Calculated properties

At the r²SCAN with HSE06 band edges level, the cobalt interstitial in monoclinic gallia (remark: a lower state may be missing; less sure for a partly filled d or f shell; an unsure finite-size correction; the host's gap may be too narrow) shows a (3+/2+) level relative to the valence band maximum of 1.39 eV and a (3+/2+) level's depth below the conduction band minimum of 2.80 eV.